Within HSE06-D3(BJ)//r2SCAN+rVV10, the etch step (*O)3SiF + H2(g) → (*O)2SiHF + *OH (H2 breaking the Si-O back bond) on amorphous SiO₂ surface bearing 4.1 OH per square nanometer (Si site, starting coordination 1 F (1.58 Å) + 3 O (1.60, 1.61, 1.63 Å), rupture of the 1.63 Å bond, lateral cell area 1.45 nm²) (remark: not checked against measurements; one patch of a glass that a learned potential made; one site of one small amorphous model; the reference surface relaxed to a lower form; the surface is metastable, as it has a lower form) is found to have an energy of adsorption before reaction (negative = favourable) of -0.08 eV and an energy of the product state with respect to the non-interacting reactants of 0.03 eV.

the gas-phase dissociative electron attachment e⁻ + [Cu(iPr-amd)]2 → Cu(iPr-amd)⁻ (rearranged) + Cu(iPr-amd) (iPr-amd: N,N'-diisopropylacetamidinato) was studied in PBE0-D3(BJ)//ωB97X-D3(BJ) (remark: not checked against measurements), where its reaction threshold energy from thermochemistry at 0 K equals 3.39 eV.

Within HSE, an O vacancy with added 2 F near the interface of Al2O3 on GaN(0001) (0.8 Å into the amorphous Al2O3 from interface 1, the Ga face, (0001), of GaN against Al2O3) (remark: one site in one model; a lower structure may be missing; not checked against measurements) is found to have a binding energy (positive if bound) relative to 2 free F atoms (Fermi level at the VBM of GaN) of 6.24 eV and a binding energy (positive if bound) relative to 2 free F atoms (Fermi level at mid-gap of GaN) of 9.45 eV.

the reaction Mo(PF3)6(g) + 6 (CH3)2NNH2(g) → Mo(s) + 12 HCN(g) + 6 PH3(g) + 18 HF(g) was studied in rev-vdW-DF2 (remark: this method missed its lab check, putting depositions too far uphill), where its reaction energy from total electronic energies equals 29.64 eV, its free energy change of the reaction at 200 °C, 1 bar of each gas equals 4.88 eV, its free energy change of the reaction at 300 °C, 1 bar of each gas equals 0.44 eV and its free energy change of the reaction at 400 °C, 1 bar of each gas equals -4.00 eV.